Calculated properties

AlGa3PAs3 (P3m1), (11-20)-oriented surface, t_film = 9.9 Å
functional: DFT (PBEsol)
surface energy γ: 0.66 J/m^2

FeCaO2Cl (C2/m), (100)-oriented surface, t_film = 14.1 Å
functional: r2SCAN meta-GGA
remark: not the ground state
surface energy γ: 0.74 J/m^2

CaNiAl intermetallic (Pbcm), (010)-oriented surface, t_film = 15.0 Å
functional: DFT-LDA
remark: doubtful: it includes the strain energy of another functional's geometry
surface energy γ: 1.62 J/m^2

ZrTi3V2C6 (C2/m), (110) surface, 8.7 Å film
functional: r2SCAN meta-GGA
surface energy γ: 2.52 J/m^2

rubidium potassium hydride (Rb4KH5) (R-3m), (11-20)-oriented surface, t_film = 8.3 Å
functional: HSE06 hybrid DFT
surface energy γ: 0.26 J/m^2

Ni2AuSn4 intermetallic (R-3m), (10-11)-oriented surface, t_film = 3.6 Å
functional: r2SCAN meta-GGA
surface energy γ: 0.80 J/m^2

strontium calcium antimonide (SrCaSb) (I4/mmm), (100)-oriented surface, t_film = 9.7 Å
functional: r²SCAN+D3(BJ)+SOC
remark: doubtful: it includes the strain energy of another functional's geometry
surface energy γ: 0.79 J/m^2

Ta4Ru3Al intermetallic (P4/mmm), (110)-oriented surface, t_film = 10.6 Å
functional: r²SCAN+D3(BJ)-ATM
surface energy γ: 2.36 J/m^2